Simulation summary

Q: What does B3LYP-D4/C-PCM with 12 explicit outer waters give for [Mo(C$_2$H$_4$NO$_2$)(OH)$_3$(H$_2$O)] (solvent: water) (octahedral, triplet, ligand bound by 1 amine N and 1 carboxyl O; ligand, in any protonation state: glycinate)?
A: The ⟨r(Mo–O_carboxyl)⟩ is 2.076 Å, the mean length of the Mo–N bonds to the ligand's amine donors is 2.264 Å, the mean molybdenum–oxygen distance for coordinated OH⁻ is 1.966 Å, the average Mo–OH₂ bond length is 2.177 Å, the no. of H-bonds donated to outer H₂O is 6 and the no. of H-bonds accepted from outer H₂O is 5.